Simulation summary

transition-state theory on rev-vdW-DF2//r2SCAN+rVV10 run on F/NH-terminated amorphous Si₃N₄ (4.3 F nm⁻², 4.3 NH nm⁻²), aniline adsorbed, supercell area of 1.16 nm² (remark: not checked against measurements; one patch of a glass that a learned potential made; the slab has a lower form) finished: Arrhenius activation energy for molecular desorption (250 °C) = 0.71 eV, log10 of the rate coefficient for molecular desorption in s⁻¹ at 150 °C = 9.9, log10 of the rate coefficient for molecular desorption in s⁻¹ at 250 °C = 11.6, log10 of the rate coefficient for molecular desorption in s⁻¹ at 350 °C = 12.6
r2SCAN+rVV10 run on free-standing wz-AlN(112̄0) (bulk space group P6_3mc, thickness of 10 cation layers), double-sided HF adsorption, 3 per side per 27 Å² cell (remark: not checked against measurements) finished: vertical distance from cation layer 1 to cation layer 2, counted from the surface and averaged over the upper and lower faces = 1.828 angstrom, vertical distance from cation layer 2 to cation layer 3, counted from the surface and averaged over the upper and lower faces = 1.458 angstrom, vertical distance from cation layer 3 to cation layer 4, counted from the surface and averaged over the upper and lower faces = 1.593 angstrom, vertical distance from cation layer 4 to cation layer 5, counted from the surface and averaged over the upper and lower faces = 1.529 angstrom, vertical distance from cation layer 5 to cation layer 6, counted from the surface and averaged over the upper and lower faces = 1.568 angstrom